DFT results

TcN (Imm2) by r2SCAN -> heat of formation -0.06 eV per atom